DFT results

[a mean-field microkinetic model on optB88-vdW//rev-vdW-DF2 (worse than guessing on published processes)] thermal atomic layer deposition of Ir by sequential exposure of Ir(111) to (η⁵-C₅H₅)Ir(η⁴-C₄H₆) and O2, doses: 10 Pa for 2 s then 100 Pa for 10 s, with 5 s purges (remark: this model missed its lab check; the model has no sink for the precursor's carbon, so any that stays limits growth; no growth of Ir; that may be false, as this functional puts deposition too far uphill; the outcome rests on a by-product's vapour pressure, which is very unsure): net Ir growth per cycle (400 °C) = 0.098 atoms/nm²